transition state for diffusion of O into the Mo/Si-terminated tetragonal MoSi2(110) surface, O at 1.9 at./nm², between its strongest binding sites 0 to 2.15 Å and 2.15 to 4.3 Å under the surface | rev-vdW-DF2 | height of O above the clean surface's top atoms: -2.99 Å | distance from O to the nearest Si: 1.86 Å | distance from O to the nearest Mo: 2.02 Å | Bader charge of O: -1.65 e
Si-terminated PtSi(011) with O at the transition state for inward diffusion, b<a<c, 1.3 O/nm², connecting the ground-state surface site and the ground-state site at depth ≤ 2.37 Å | rev-vdW-DF2 (remark: the saddle leads to a state with a displaced host atom) | height of O above the clean surface's top atoms: -2.04 Å | distance from O to the nearest Si: 1.68 Å | Bader charge of O: -1.55 e